DFT results

When a (301) slab of Be₃GePN₅ [C2] is calculated with r2SCAN, the surface energy γ is 2.57 J/m2.
When the (32-1) surface of ScTi8O6 [P2/c] is calculated with r2SCAN, the surface energy γ is 1.61 J/m2.
We ran r2SCAN on a (100) slab of B₁₀O₉N₄ [Amm2] (another termination) and found that its surface energy γ is 0.04 J/m2.
When a (132) slab of Na₆MgScAl₃SnO₁₂ [C2] is calculated with r2SCAN, the surface energy γ is 0.83 J/m2.
When a (101̄7) slab of α-lithium metagallate is calculated with r2SCAN+rVV10, the surface energy γ is 1.21 J/m2.
We ran r2SCAN on a (0001) slab of SrCu₉Al₄ [R3̄m] and found that its surface energy γ is 0.95 J/m2.
We ran r2SCAN on a (101̄) slab of NiRuP₆ [C2/m] (non-spin-polarized) and found that its surface energy γ is 1.18 J/m2.
When the (201) surface of KMg12O10F5 [P4/mmm] is calculated with r2SCAN, the surface energy γ is 1.09 J/m2.
When a (201) slab of SbI (antimony monoiodide) [C2/m] is calculated with r2SCAN+rVV10, the surface energy γ is 0.15 J/m2.
When the (100) surface of K2BeH4 [Pnma] is calculated with r2SCAN, the surface energy γ is 0.34 J/m2.
When the (10-1) surface of PdIrO4 [P2/m] is calculated with r2SCAN, the surface energy γ is 0.97 J/m2.
We ran r2SCAN on the (111) surface of V5Si3 [I4/mcm] and found that its surface energy γ is 2.59 J/m2.
When a (011̄8) slab of ordered MgTe₀.₂Se₀.₆S₀.₂ [R3m] is calculated with r2SCAN+rVV10, the surface energy γ is 0.70 J/m2.
When the (001) surface of AgAl9P4Se8 [C2] is calculated with r2SCAN (remark: may be polar), the surface energy γ is 0.73 J/m2.
We ran r2SCAN on a (0001) slab of Ba₄ScHfTa₂O₁₂ [R3̄m] and found that its surface energy γ is 1.33 J/m2.
We ran r2SCAN+U on the (110) surface of Ba2Ca2LaFe5O13 [Ima2] and found that its surface energy γ is 1.24 J/m2.
We ran r2SCAN on a (110) slab of Nb₅Pd₄Au₆ [P4₂/n] and found that its surface energy γ is 1.84 J/m2.
We ran r2SCAN+rVV10 on a (111) slab of caesium-I and found that its surface energy γ is 0.11 J/m2.
When the (001) surface of KMo2O5 [Immm] is calculated with r2SCAN, the surface energy γ is 0.27 J/m2.
We ran r2SCAN on a (101̄2) slab of InHf₃N₂ [P6₃/mmc] and found that its surface energy γ is 1.72 J/m2.
We ran r2SCAN+rVV10 on a (001) slab of Cs₄Sc₁₄S₂₁ [C2/m] and found that its surface energy γ is 0.33 J/m2.
We ran r2SCAN on a (011̄) slab of Li₇AlNb₂O₁₀ [P1̄] (remark: may be polar) and found that its surface energy γ is 1.06 J/m2.
When the (001) surface of Y2O2Te [I4/mmm] is calculated with r2SCAN+D4, the surface energy γ is 0.82 J/m2.
When the (511) surface of La4MgNi [F-43m] (no spin) is calculated with PBEsol, the surface energy γ is 0.94 J/m2.